First-principles data

* the gas-phase dissociative electron attachment e⁻ + Ti(NMe2)2(OH)2 → Ti(NMe2)(OH)2 + NMe2⁻: ωB97M-V//ωB97X-D3(BJ) (remark: not checked against measurements) thermochemical threshold energy at 0 K 2.45 eV
* the gas-phase ion-pair formation e⁻ + CHFI2 → CFI2⁺ + H⁻ + e⁻: CCSD(T)//ωB97X-D3(BJ) (remark: not checked against measurements) thermochemical threshold energy at 0 K 10.93 eV
* gas-phase EI fragmentation pathway HfHCl3 + e⁻ → HfHCl2 + Cl⁺ + 2e⁻: PBE0-D3(BJ)//ωB97X-D3(BJ) (remark: not checked against measurements) thermochemical threshold energy at 0 K 18.33 eV
* the gas-phase dissociative electron attachment e⁻ + InH3(NCMe) → InH2(NCMe)⁻ (as loosely held pieces) + H, NCMe: acetonitrile: PBE0-D3(BJ)//ωB97X-D3(BJ) (remark: not checked against measurements) thermochemical threshold energy at 0 K 1.60 eV
* dissociative electron attachment to gas-phase CH2=NH giving H⁻ + H2CN, parent molecule: methanimine: B2GP-PLYP-D3(BJ)//ωB97X-D3(BJ) (remark: not checked against measurements) thermochemical threshold energy at 0 K 3.14 eV
* the gas-phase dissociative ionization e⁻ + Y(OMe)2 → Y(OMe) + OCH3⁺ (rearranged) + 2 e⁻: CCSD(T)//ωB97X-D3(BJ) (remark: not checked against measurements) thermochemical threshold energy at 0 K 11.50 eV
* Cl⁻ formation from gaseous SiHF2Cl by electron-induced ion-pair dissociation, leaving SiHF2⁺: B2GP-PLYP-D3(BJ)//ωB97X-D3(BJ) (remark: not checked against measurements) thermochemical threshold energy at 0 K 9.78 eV
* gas-phase dissociative ionization e⁻ + Hf(NH2)(NMe2)3 → Hf(NH2)(NMe2)2 + NMe2⁺ + 2 e⁻: PBE0-D3(BJ)//ωB97X-D3(BJ) (remark: not checked against measurements; a ground state's spin is unsure; the ion is taken intact, though it has a lower isomer) thermochemical threshold energy at 0 K 12.58 eV